Simulation summary

formula & space group & method & K$_0$ [GPa] \\
\hline
Li6PbBi & P4/mmm & r2SCAN+rVV10 & 29 \\
Sr3GaP3 & Cmce & DFT (r2SCAN) & 51 \\
ZnRhY & Pnma, orthorhombic & DFT (r2SCAN) & 110 \\
Cu$_{28}$YLa$_3$O$_{48}$ & Fm-3, cubic & r2SCAN+U & 200 \\
Nb$_5$Si$_4$ & Pnma, orthorhombic & DFT (r2SCAN) & 197 \\
Al$_2$Mg$_2$Te$_2$Se$_3$ & P-3m1, trigonal & r2SCAN+rVV10 & 34 \\
ottemannite tin sesquisulfide & - & r2SCAN+rVV10 & 30 \\
Mn$_3$Co$_2$O$_8$ & Pmn2$_1$, orthorhombic & r2SCAN+U & 165 \\
Ni$_3$Nb & Pmmn, orthorhombic & r2SCAN+rVV10 & 238 \\
NaCsS & P4/nmm, tetragonal & r2SCAN+rVV10 & 25 \\
IrMgF$_6$ & R-3, rhombohedral & DFT (r2SCAN) & 32 \\
Ni3Rh2 & R-3m & DFT (r2SCAN) & 232 \\